Formula & Case & Method & Remark & Result \\
\hline
bare Si0.5Ge0.5(100), with buckled dimers (p(2×2)) & surface Ge atom (bonded to 2 Si and Ge, and to Si of the adsorbate; 0.4 Å below the adsorbate-free surface's top heavy atom) beside reacted trisilylamine (split into SiH3 (on Ge) and H6NSi2 (on Si)), coverage 0.82 per nm² & HSE06 ΔSCF on r2SCAN+rVV10 geometries & its lab check passed, but had no case like this; one random arrangement of the alloy; a 3p hole stands in for the 3d one; other products may be lower & Ge 3d5/2 binding energy (referenced to the vacuum level of the adsorbate-free surface, calibrated to one measured line) 34.04 eV; ΔE$_B$(Ge 3d5/2) relative to the substrate line 0.11 eV \\
germanium (100) surface in the 2×1 reconstruction with one hydrogen atom bonded to each dimer atom & surface Ge atom (bonded to 3 Ge, and to O of the adsorbate; 0.1 Å below the adsorbate-free surface's top heavy atom) beside reacted O3 (turned into HO3 (with H from the slab, on Ge)), coverage 0.78 per nm² & r2SCAN ΔSCF on r2SCAN+rVV10 geometries & a 3p hole stands in for the 3d one; other products may be lower & Ge 3d5/2 binding energy (referenced to the vacuum level of the adsorbate-free surface, calibrated to one measured line) 34.12 eV; ΔE$_B$(Ge 3d5/2) relative to the substrate line 0.47 eV; initial-state term of ΔE$_B$(Ge 3d5/2) relative to the substrate line 0.24 eV; final-state (screening) contribution to the Ge 3d5/2 binding energy shift from the substrate line 0.23 eV \\